Computed values

We ran r2SCAN on Pt on Ge's site in rutile GeO2 (P42/mnm) (charge 0) and found that its avg. Bader charge (6 O sites, 2.0 Å from defect center) is -1.14 e, its avg. Bader charge (2 Ge sites, 2.9 Å from defect center) is 2.59 e, its avg. Bader charge (4 O sites, 3.3 Å from defect center) is -1.29 e and its avg. Bader charge (3 Ge sites, 3.4 Å from defect center) is 2.58 e.
When an O vacancy with added S near the interface of amorphous HfO2 on amorphous SiO2 (0.3 Å into the amorphous HfO2 from interface 1) is calculated with TASK (remark: one site in one model; the glass itself may hold the carrier; the same calculation in HSE06 missed its lab check), the 0/-1 CTL referenced to the VBM of amorphous HfO2 is 4.89 eV and the -1/-2 CTL referenced to the VBM of amorphous HfO2 is 5.18 eV.
We ran r2SCAN on an O atom (bonded to 3 In and 1 Zn at 1.98 to 2.22 Å) in amorphous In-Zn oxide (In:Zn = 2:1) (defect-free, quenched sample 8) (remark: such values missed their lab check; a learned potential made the glass) and found that its oxygen-17 quadrupolar coupling C_Q is -2.08 MHz and its asymmetry parameter of the nuclear quadrupole interaction is 0.82.
When a •N≡Al2Ga dangling bond with an added H, near the interface of Si3N4 on polar-face Al0.25Ga0.75N (distance from interface 2 1.0 Å, within Al0.25Ga0.75N, (000-1) N-face in contact with Si3N4) is calculated with HSE06 (remark: one site in one model; a lower structure may be missing; not checked against measurements), the binding energy of H referenced to interstitial H (5.8 Å into Al0.25Ga0.75N), Fermi energy at the VBM of Al0.25Ga0.75N, positive = bound is 0.80 eV, the E_bind(H) w.r.t. H_i 5.8 Å into Al0.25Ga0.75N, positive if bound, EF = E_midgap of Al0.25Ga0.75N is 2.24 eV and the energy to release H into an interstitial site 5.8 Å into Al0.25Ga0.75N, Fermi level at the Al0.25Ga0.75N conduction-band minimum is 1.32 eV.
We ran RPBE at r²SCAN's lattice on a silicon-on-carbon antisite defect complexed with chlorine incorporated on the carbon sublattice in 4H-silicon carbide (4H polytype, charge +2, Cs symmetry, local vibrational mode: the highest of 2, in a phonon gap) (remark: its lab check passed, but had no case like this) and found that its harmonic frequency ω is 686 1/cm.
We ran r2SCAN on zinc incorporated on the aluminum sublattice complexed with carbon incorporated on the oxygen sublattice in sapphire (aluminum oxide) (lowest-energy configuration for each charge state) (remark: not checked against measurements) and found that its double donor level (2+/+) above Ev is 2.26 eV, its ∂(ε(+2/+1) − E_VBM)/∂P is -13 meV/GPa and its ∂(E_CBM − ε(+2/+1))/∂P is 62 meV/GPa.
When the band of the skeletal bend at CH bonded to two C and Hf (mixed with the skeletal bend at C bonded to three C and Hf; Hf-C stretch of C bonded to three C and Hf; the 3rd highest in wavenumber of 3 such; 2 modes per cell) at the reacting site after the step O-H* + Hf(MeCp)2Me(OMe) → O-Hf(MeCp)2Me* + MeOH on SiO2(101) (α-cristobalite, 4.9 single silanols/nm²) (1.6 nm² per periodic cell) is calculated with r²SCAN+rVV10 (remark: the product may have lower forms), the fraction of the band's vibrational character from the assigned motion is 27 %.
We ran LAK with a full core hole on r²SCAN geometries on an O atom (neighbours Ga at 1.85 Å (which has 5 O), Ga at 1.87 Å (4 O), In at 2.16 Å (5 O)) in amorphous indium gallium oxide with an atomic In:Ga ratio of 1:5 (quenched structure 6, no defects, broadening of 1 eV, energy axis shifted so the ZnO peak matches experiment) (remark: not checked against measurements; a learned potential made the glass) and found that its peak absorption cross section at the oxygen K edge (1st peak out of 4) is 1.32 Mb, its cross section at the 2nd of 4 maxima in the O K-edge NEXAFS is 1.14 Mb, its σ_peak (O K-edge XAS, peak 3 of 4) is 0.48 Mb and its σ_peak (O K-edge, peak 4 of 4) is 0.41 Mb.
We ran HSE06 on r²SCAN geometries on an In atom (bonded to 7 O; to 6 O without the defect; 3.46 Å from the defect) at an O vacancy (charge +2; the missing O was bonded to 1 In, 1 Ga and 1 Zn; nearest metals In at 2.2 Å, Ga at 2.5 Å, Zn at 2.7 Å, Zn at 2.7 Å and In at 3.5 Å) in amorphous In-Ga-Zn oxide (In:Ga:Zn = 3:2:1) (remark: such values missed their lab check, which had only other elements; a learned potential made the glass) and found that its nuclear quadrupole interaction constant C_Q(¹¹⁵In) is 142 MHz.
When SiI3OCH(CH2N(CH3)2)(CH3)(ads) → dmap(ads) + SiI3(ads) on NiSi(010) with Ni/Si termination (axes b < a < c) (dmap: 1-dimethylamino-2-propoxide) is calculated with RPBE//rev-vdW-DF2 (remark: the surface itself rearranges; the path may rise further; it probably has a faster way to split; may include a sideways shift of the top layer, which this method favours; only an estimate, as no saddle converged), the transition-state energy relative to the adsorbed reactant is 0.88 eV.
We ran r2SCAN on I bound to the Ta vacancy in tantalum mononitride (P-6m2, hexagonal) (I coordinated by 6 N and 8 Ta) and found that its net Bader charge of iodine is 0.44 e and its V_Bader(I) is 17.2 Å³.
We ran r²SCAN+rVV10 on the reaction SiCl3* → SiCl2* + Cl* (further dissociation; following Si2Cl6 → SiCl3* + SiCl3*; the grafted Si is bonded to one Ge of the surface; SiCl3 = trichlorosilyl) on clean Ge(100)-p(2×2) with buckled dimers (in-plane supercell area 1.28 nm²) (remark: not checked against measurements) and found that its energy change of the reaction is 0.16 eV and its reaction energy into the product at the optimal site identified is -0.10 eV.